## gas-phase reaction Ta(NtBu)(OH)3 → Ta(NtBu)(OH)2 + OH
PBE0-D3(BJ) results
remark: not checked against measurements
bond strength as the dissociation enthalpy at T = 298 K: 511.3 kJ mol⁻¹
reaction entropy at 298 K and 1 bar: 191 J/(mol K)

## gas-phase reaction NbF4(NMe2) → NbF4 + NMe2
ωB97M(2)//PBE0-D3(BJ) results
remark: not checked against measurements
bond strength as the dissociation enthalpy at T = 298 K: 307.3 kJ mol⁻¹

## gas-phase reaction TaF5(py) → TaF5 + pyridine, py: pyridine
ωB97M-V//PBE0-D3(BJ) results
remark: not checked against measurements
bond strength as the dissociation enthalpy at T = 298 K: 140.4 kJ mol⁻¹
reaction free energy at 298 K and 1 bar: 91 kJ mol⁻¹
reaction free energy at 500 K and 1 bar: 57 kJ mol⁻¹
reaction free energy at 700 K and 1 bar: 23 kJ mol⁻¹

## the gas-phase reaction GeF2(OH)2 → GeF2(OH) + OH
ωB97M-V//PBE0-D3(BJ) results
remark: not checked against measurements
bond strength as the dissociation enthalpy at T = 298 K: 428.4 kJ mol⁻¹
reaction free energy at 298 K and 1 bar: 380 kJ mol⁻¹
reaction free energy at 500 K and 1 bar: 347 kJ mol⁻¹
reaction free energy at 700 K and 1 bar: 314 kJ mol⁻¹

## gas-phase reaction WCl2(NH2)4 → WCl(NH2)4 + Cl
ωB97M-V//PBE0-D3(BJ) results
bond strength as the dissociation enthalpy at T = 298 K: 221.6 kJ mol⁻¹
reaction free energy at 298 K and 1 bar: 177 kJ mol⁻¹
reaction free energy at 500 K and 1 bar: 146 kJ mol⁻¹
reaction free energy at 700 K and 1 bar: 115 kJ mol⁻¹

## gas-phase reaction SF6 → SF5 + F
ωB97M(2)//PBE0-D3(BJ) results
remark: not checked against measurements
bond strength as the dissociation enthalpy at T = 298 K: 427.7 kJ mol⁻¹

## gas-phase reaction Ru(allyl)2(CO)2 → Ru(allyl)(CO)2 + allyl
CCSD(T)//PBE0-D3(BJ) results
remark: not checked against measurements; the program warned about an electronic state
bond strength as the dissociation enthalpy at T = 298 K: 265.0 kJ mol⁻¹

## gas-phase reaction Mo(NEtMe)5 → Mo(NEtMe)4 + NEtMe
ωB97M(2)//PBE0-D3(BJ) results
remark: not checked against measurements
bond strength as the dissociation enthalpy at T = 298 K: 131.1 kJ mol⁻¹

## the gas-phase reaction YCl2(NHMe) → YCl2 + NHMe
CCSD(T)//PBE0-D3(BJ) results
remark: not checked against measurements
bond strength as the dissociation enthalpy at T = 298 K: 393.2 kJ mol⁻¹

## the gas-phase reaction SnH3(OiPr) → SnH3 + OiPr
PBE0-D3(BJ) results
remark: not checked against measurements
bond strength as the dissociation enthalpy at T = 298 K: 309.1 kJ mol⁻¹
reaction entropy at 298 K and 1 bar: 160 J/(mol K)

## gas-phase reaction BiMe2(OSiMe3) → BiMe2 + OSiMe3
r2SCAN-D4//PBE0-D3(BJ) results
remark: not checked against measurements
bond strength as the dissociation enthalpy at T = 298 K: 306.4 kJ mol⁻¹

## gas-phase reaction BH3(NCMe) → BH3 + MeCN, NCMe: acetonitrile
CCSD(T)//PBE0-D3(BJ) results
bond strength as the dissociation enthalpy at T = 298 K: 76.9 kJ mol⁻¹